Simulation summary

Ti3Ta3Al2C4 (P3m1), +1% biaxial strain parallel to (10-10) by PBE → density of states N(E) averaged over approximately EF ± 0.4 eV 0.325 states/eV per atom, strain energy per atom 2.858 meV atom⁻¹, average in-plane normal stress (+ tensile, − compressive) 3.929 GPa